{"compound": "bare Ru(0001) versus methylated amorphous SiO₂ (a model of SiOCH), with 2.8 Si-CH₃ and 1.4 OH per nm²", "system": "initial uptake of tricarbonyl(trimethylenemethane)ruthenium after the inhibitor iodoethane (100 Pa; a full layer wherever it stays), precursor gas at 10 Pa", "method": "transition-state theory on optB88-vdW//r²SCAN+rVV10 (no better than guessing on published processes)", "remark": "r2SCAN+rVV10 missed its lab check on sticking probabilities; first steps on ideal surfaces, not a film's selectivity; one patch of a glass that a learned potential made; the slab may have a lower form; this approach missed its lab check on selectivity; uptake on Ru(0001) is rough; uptake on SiOCH may be too low", "decadic logarithm of the uptake rate ratio r(Ru(0001))/r(SiOCH) at 150 °C": -2.4}